Calculated properties

Gd2 O5 Re1 (space group I4/m) by r2SCAN meta-GGA => distance to the next valence band of its spin 0.00 eV
Ca3 In8 Mg3 (space group Immm) by r2SCAN meta-GGA => interband ε2 (0.5 eV) 58, interband ε2 (0.75 eV) 37, interband ε2 (1 eV) 35, interband ε2 (1.25 eV) 40, interband ε2 (1.5 eV) 32, interband ε2 (2 eV) 32
Sc3IrGa5 (space group Amm2) by r2SCAN meta-GGA => unscreened plasma energy of free electrons 2.60 eV, least unscreened plasma energy over polarisations 1.72 eV, lowest plasmon 15.17 eV, sunlight absorbed by an opaque piece 46 %, daylight through a 10 nm film 22 %, width of hyperbolic range 0.00 eV
C14H13NO5 (space group P-1) by r²SCAN+rVV10 => field gradient Vzz (N) -2.54 ×10²¹ V/m², field gradient's asymmetry (N) 0.13, quadrupole coupling size (N) 1.25 MHz, highest NQR line (N) 0.982 MHz
Ba2 K3 S6 U1 (space group C2/m) by r²SCAN+rVV10 shifted to the HSE06 gap => refractive index at long wavelengths 2.05, electronic permittivity 4.20, refractive index at 589 nm 2.14, birefringence at long wavelengths 0.070, birefringence at 589 nm 0.084, Abbe number 14
Rb2PdPu3O12 (space group C2/m) by HSE06 hybrid DFT => calculated least direct gap 0.84 eV
Ga3 Ni4 Ta1 (space group R-3m) by r2SCAN meta-GGA => nearest neighbours (Ni–Ga) 2.44 Å, nearest neighbours (Ta–Ni) 2.57 Å
As3 Ca1 F15 (space group P212121) by r2SCAN meta-GGA => formation energy -2.62 eV per atom
C1 Na3 O7 P1 V1 (space group P21/m) by r²SCAN+U => field gradient Vzz (V) 1.95 ×10²¹ V/m², field gradient's asymmetry (V) 0.22, quadrupole coupling size (V) 2.45 MHz, highest NQR line (V) 0.522 MHz, field gradient Vzz (C) 2.94 ×10²¹ V/m², field gradient's asymmetry (C) 0.11
Bi4 O3 Sr10 (space group I4/mmm) by r²SCAN+rVV10 => reflectance (450 nm) 32 %, reflectance (550 nm) 25 %, reflectance (633 nm) 16 %, reflectance (650 nm) 14 %
Zr2PdAl3 (space group P63/mmc) by r2SCAN meta-GGA => mean Bader basin volume (Zr) 16.7 Å³, mean Bader basin volume (Pd) 27.0 Å³, mean Bader basin volume (Al) 14.5 Å³
N8 Na3 Pa3 U1 (space group R-3m) by r2SCAN meta-GGA => r2SCAN gap without the coupling 1.89 eV
TlSr2IO6 (space group R3) by r²SCAN shifted to the HSE06 gap => refractive index at 589 nm (across c) 2.00, refractive index at 589 nm (along c) 1.97
Hf3Zr2Fe2 (space group C2/m) by r2SCAN meta-GGA => volume 19.2 Å³ per atom
CuTa2O6 (space group Immm) by r2SCAN meta-GGA => energy above hull 20 meV/atom, cohesive energy 6.65 eV/atom, density 8.14 g/cm³, formation energy with spin-orbit coupling -2.552 eV/atom
B4 Ir5 Ru1 (space group C2/m) by r2SCAN meta-GGA => field gradient Vzz (Ru) 3.29 ×10²¹ V/m², field gradient's asymmetry (Ru) 0.56, quadrupole coupling size (Ru) 36.6 MHz, highest NQR line (Ru) 10.4 MHz
Ga1 Rh2 Sc1 (space group Fm-3m) by r2SCAN meta-GGA => colour CIELAB (L*) 74, colour CIELAB (a*) 9, colour CIELAB (b*) 7, colour CIELAB (C*) 11
YMn2Ga5 (space group I4/mmm) by r2SCAN meta-GGA => elastic constant (C11) 162 GPa, elastic constant (C12) 30.5 GPa, elastic constant (C13) 52.1 GPa, elastic constant (C33) 150 GPa, elastic constant (C44) 61.6 GPa, elastic constant (C66) 65.9 GPa
Ce1 Rh1 Sn1 (space group P-62m) by r2SCAN meta-GGA => log moment slope with log volume 3.51, hydrostatic bulk modulus 101 GPa
Ag4 In1 La5 (space group P4/mmm) by r2SCAN meta-GGA => nearest neighbours (La–Ag) 3.29 Å, nearest neighbours (La–In) 3.41 Å
C1 O3 Ti3 (space group P21/m) by r2SCAN meta-GGA => shear modulus 113 GPa, Young's modulus 278 GPa, Poisson ratio 0.22, density 4.54 g/cm³, hydrostatic bulk modulus 156 GPa, universal anisotropy index 0.72
AcCrTeO6 (space group P312) by HSE06 hybrid DFT => calculated band gap 4.10 eV
Cr1 Hf2 Pd1 (space group P4/mmm) by r2SCAN meta-GGA => states at the Fermi level per eV per atom of its element (Hf 5d) 0.55, states at the Fermi level per eV per atom of its element (Cr 3d) 0.89, states at the Fermi level per eV per atom of its element (Pd 4d) 0.20
Ca2 Pt1 Zn2 (space group C2/m) by r2SCAN meta-GGA => resistivity times mean free path along worst axis 24.7 ×10⁻¹⁶ Ω m²